HSE06@PBE run on alpha-CsSnI3 in Pm-3m, cubic, uniaxially strained by +2.4% along [111], zero transverse strain finished: calculated minimum direct band gap = 0.919 eV
MACE-MPA-0 (machine-learned potential) run on TaNbCo4 in R-3m, +1.5% biaxial strain in the (0001) plane finished: atomic volume = 13.0 Å³ per atom
revPBE run on intermetallic Ni2ZnCu in Fm-3m, cubic finished: average v_F = 5.525 10⁵ m/s
r2SCAN run on MnSb2F12, sheet, +0.75% uniaxial strain in its plane, at right angles to a shortest lattice vector finished: maximum local spin moment = 4.258 μ_B, elastic strain energy = 0.087 meV atom⁻¹, uniaxial stress (tension positive) = 0.228 N/m
PBEsol run on intermetallic Fe6PtNi in P4/mmm, tetragonal finished: net magnetization = 2.11 Bohr magnetons per atom
r2SCAN run on ZrP2 in Pnma finished: density of states within about 0.4 eV of the Fermi energy = 0.161 states/eV per atom
revPBE run on MoSeTe, sheet (remark: doubtful) finished: electron affinity χ = 4.19 eV
rSCAN run on intermetallic CoFe in Cmmm, orthorhombic, under uniaxial strain of +1.5% in the [001] direction finished: net magnetization = 2.30 Bohr magnetons per atom [experiment: unstrained CoFe (ordered CsCl type, Pm-3m): saturation moment per atom = 2.5 μB (298 K, atomically ordered, approximate value)]